MgPbP2 [I-42d] | vdW-DF-cx | volume per atom: 27.1 Å³/atom
Sc2InGaN4 [No. 10], +0.8% equibiaxial strain in (001) | PBEsol on HSE06 bands + SOC | electron mobility (directional average, 300 K): 132.6 cm²/Vs | mean electron mobility in the plane of strain at 300 K: 148.5 cm²/Vs | cross-plane electron mobility (normal to the strained plane, 300 K): 100.7 cm²/Vs | Tr(μ_h)/3 at T = 300 K: 90.08 cm²/Vs | average hole drift mobility in the plane of strain at 300 K: 72.92 cm²/Vs | μ_p normal to the strained plane at 300 K: 124.4 cm²/Vs
TiSi5C6 [P3m1] | GGA-PBEsol | conduction-band effective mass: 0.51 m0
epsilon-diindium trisulfide, +4.5% [0001]/[1-100] shear strain | LDA | softest optical mode frequency at q = 0 (negative if unstable): 62.22 1/cm
MgBi2O6 [No. 136], -1% equibiaxial strain in (001) | r²SCAN | elastic strain energy: 1.811 meV per atom | average of the two in-plane principal stresses (tension taken as positive): -2.297 GPa
K2CaTiS4 [P2/m] | BEEF-vdW | hole effective mass (harmonic mean over directions): 0.546 m0 | arithmetic mean of the Voigt and Reuss shear moduli: 27.49 GPa | Hill-averaged Young's modulus: 67.80 GPa | ν (Hill average): 0.233 | longitudinal sound velocity v_l (polycrystalline): 5.609 km s⁻¹
NbPtSi [No. 62], cell parameters taken from HfPtSi | LDA | electronic density of states near the Fermi level (within about 0.4 eV): 0.594 states/eV per atom
Sr3Ti2ZrO9 [No. 164], +1.2% equibiaxial strain in (0001) | PET-OMAD-S+D3(BJ) (machine-learned potential) | elastic strain energy: 3.541 meV per atom | average of the two in-plane principal stresses (tension taken as positive): 3.821 GPa